1. CrFePt6 (P4/mmm): DFT-LDA atomic volume 14.1 A^3/atom
2. Pt3Tl2SeS (R3m): BLYP (remark: doubtful: it includes the strain energy of another functional's geometry) formation energy per atom -0.09 eV/atom
3. Zr2Ni4GaSb (P-3m1), -2% axial strain in the [1-100] direction: HSE atomic volume 14.9 A^3/atom
4. Ti5Zn2 (C2/m): PET-OMat-S (machine-learned potential) wavenumber of the lowest-lying optical phonon at the Brillouin zone centre (negative if imaginary) 119.4 1/cm